r²SCAN run on monoclinic SrBaGeO₄ (P2₁/m) finished: volume = 17.0 Å³/atom
r²SCAN run on tetragonal ZnZr₆Mg (P4/mmm) finished: avg. Im ε_inter for λ from 800 to 2500 nm = 52
r²SCAN run on cubic PdV₆As (Pm-3) finished: average Bader volume of V = 11.5 Å3, average Bader volume of Pd = 19.7 Å3, average Bader volume of As = 19.1 Å3
r²SCAN run on trigonal Al₂Sr₃SbO₉ (P-3m1) finished: formation energy = -2.81 eV atom⁻¹
r2SCAN shifted to the HSE06 gap run on monoclinic Ag₂PdN₄O₈ (P2₁/c) finished: photon energy hν at the 1 per micron onset of direct absorption = 3.60 eV, calculated absorption onset relative to the band gap = 0.07 eV, photon energy hν at the 10 per micron onset of direct absorption = 3.88 eV, 589 nm absorption coefficient due to k-conserving transitions = 0.00 per μm, ideal solar cell efficiency for a 0.5 μm thick absorber with direct absorption only = 0.9 %
r2SCAN+rVV10 run on trigonal Au₂CuK₃Cl₉ (P-3m1) finished: density of states at the Fermi level with spin-orbit coupling = 0.17 per eV per atom
r²SCAN run on cubic PtMoVTi (F-43m) finished: density of states at the Fermi level with spin-orbit coupling = 1.05 per eV per atom
r²SCAN run on Ca2PdCu2 (Immm) finished: reflectivity (450 nm) = 48 %, reflectivity (550 nm) = 46 %, reflectivity (633 nm) = 57 %, reflectivity (650 nm) = 58 %
r²SCAN run on monoclinic CrBaSe₂F (P2₁/m) finished: VBM offset between the two spin channels = 0.20 eV, fully spin-polarised energy range at the bottom of the conduction band = 0.58 eV
r²SCAN run on monoclinic Zn₃V₄Zr₂C₃ (C2/c) finished: average Bader volume of Zr = 14.1 Å3, average Bader volume of V = 9.9 Å3, average Bader volume of Zn = 17.5 Å3, average Bader volume of C = 11.5 Å3
r2SCAN+U run on CaCe(CO3)2F (C2/c) finished: formation energy = -2.78 eV atom⁻¹
r2SCAN+rVV10 run on alpha-Hf(HPO₄)₂·H₂O finished: Bader partial charge averaged over Hf sites = 2.86 e, Bader partial charge averaged over H sites = 0.64 e, Bader partial charge averaged over P sites = 3.91 e, Bader partial charge averaged over O sites = -1.47 e
r2SCAN + SOC run on CaGa2SnO6 (R3) finished: spin-orbit-induced spin splitting in the valence band = 6 meV, conduction band spin-splitting energy = 0.00 meV
r²SCAN run on tetragonal Ir₂LaSi₂ (P4/nmm) finished: reflectivity (450 nm) = 41 %, reflectivity (550 nm) = 48 %, reflectivity (633 nm) = 48 %, reflectivity (650 nm) = 48 %
r2SCAN+U run on orthorhombic Np₂ClF₆ (Immm) finished: ε2^inter(3 eV) = 0.16, ε2^inter(5 eV) = 0.76
r²SCAN run on hexagonal Al₃Ni₂Sc (P6/mmm) finished: unscreened free-electron (Drude) plasma energy = 3.90 eV, minimum unscreened plasma energy over polarizations = 3.50 eV, lowest plasmon energy = 15.98 eV, opaque-surface solar absorptance α_sol = 41 %, T_lum (film thickness 10 nm) = 33 %, hyperbolic window width = 0.00 eV
r2SCAN+rVV10 run on trigonal Fr₃HI₂ (P-3m1) finished: volume = 50.0 Å³/atom
HSE run on Na4Sr2GeP4 (Cc) finished: calculated VBM–CBM gap = 1.34 eV
r²SCAN run on triclinic Bi₃Yb₄O₁₂ (P1) finished: minimum Bi–O interatomic distance = 2.09 Å, minimum Yb–O interatomic distance = 2.18 Å
r²SCAN run on Mn2RuSi (Pmm2) finished: closest Mn–Mn contact distance = 2.50 Å, minimum Ru–Si interatomic distance = 2.53 Å
r²SCAN run on tetragonal Pd₄Ca₂GeSb₃ (P-4m2) finished: incompressibility = 88 GPa
HSE run on tetragonal CaTlNaF₆ (P4₂nm) finished: calculated smallest valence-to-conduction band separation at the same k-point = 5.79 eV, calculated band gap including spin-orbit coupling = 5.68 eV, calculated smallest direct gap including spin–orbit coupling (SOC) = 5.78 eV
r²SCAN run on tetragonal GaIn₃Pd₁₂ (P4/mmm) finished: ρλ product along the least favorable axis = 14.8 ×10⁻¹⁶ Ω m²
r²SCAN run on rhombohedral GaCu₂Sr (R-3m) finished: ε2^inter(0.5 eV) = 19, ε2^inter(0.75 eV) = 13, ε2^inter(1 eV) = 15, ε2^inter(1.25 eV) = 17, ε2^inter(1.5 eV) = 15, ε2^inter(2 eV) = 5.4